Calculated properties

HfZr3Br8 [R3m, No. 160] was studied in r2SCAN+D3(BJ), where its lowest optical phonon at the zone centre (negative if imaginary) equals 95.13 cm⁻¹.
YMoN3 [P2_1/m, No. 11] was studied in DFT (PBEsol) (remark: doubtful), where its static dielectric constant equals 21.1.
La4In3Ga [R-3m, No. 166] was studied in r2SCAN meta-GGA, where its density of states within about 0.2 eV of the Fermi level equals 0.486 states/eV per atom.
Sb2SnSe5 [P1] (-2.4% biaxial strain in the (001) plane) was studied in SCAN+rVV10, where its volume equals 32.2 Å³ per atom.
Cd4S3Se [Cm, No. 8] was studied in HSE06 hybrid DFT, where its calculated smallest direct gap equals 1.948 eV.
Ta4W [R-3m] was studied in r2SCAN meta-GGA (remark: without LO-TO splitting), where its highest zone-center phonon frequency equals 174 cm⁻¹.
Within HISS, TlSbF4 [C2, No. 5] ((001) biaxial strain, ε = +1%) is found to have a calculated smallest direct gap of 5.874 eV.
Within r2SCAN+SOC, Zn3In [I4/mmm, No. 139] is found to have a volume of 17.1 Å³ per atom.
Ba3ZnO [Pm-3m, No. 221] was studied in MACE-MPA-0 (machine-learned potential), where its bulk modulus equals 27 GPa.
CuAu-type InCuS2 was studied in DFT (PBEsol), where its shear modulus (Hill average) equals 26.57 GPa, its Young's modulus (Hill average) equals 71.46 GPa, its highest zone-centre vibration of the computed cell equals 318.8 cm⁻¹, its Poisson's ratio (Hill average) equals 0.345, its longitudinal speed of sound in a polycrystal equals 4.808 km/s and its transverse speed of sound in a polycrystal equals 2.341 km/s.
V2WIn [P4/mmm, No. 123] (using the Ti2WIn cell parameters) was studied in r2SCAN meta-GGA, where its net magnetic moment equals 0.30 μB per atom.
NbVFe [Imma] (+1.2% biaxial strain in the (010) plane) was studied in HSE06 hybrid DFT, where its density of states within about 0.2 eV of the Fermi level equals 0.517 states/eV per atom, its energy relative to the unstrained cell equals 5.551 meV/atom and its mean in-plane stress, positive in tension equals 5.316 GPa.
Within HSE06 hybrid DFT, YPdIn [P-62m] is found to have a volume of 21.8 Å³ per atom.
Within PBEsol+DMFT, Zr2Ni2GeSi [P4mm] is found to have a largest lasting moment of a d shell in the paramagnet of 0.116 μB, a largest instantaneous moment of a d shell of 1.004 μB and a mass enhancement of the quasiparticles of 1.265.
BaAs2InS4 [I222, No. 23] was studied in r2SCAN meta-GGA, where its formation energy equals -0.76 eV per atom.
Within TM, CuPbSeTe [Amm2, No. 38] is found to have a calculated band gap of 0.00 eV.